Simulation summary

crystal	space group	case	functional	modulus of rigidity at low strain [GPa]
GaSb	F-43m	in shear on (110) along [1-10], other stresses relaxed	r2SCAN	24.4
zinc telluride	F4̄3m, no. 216	pure shear stress on the (111) plane in the [1̄1̄2] direction	r2SCAN	20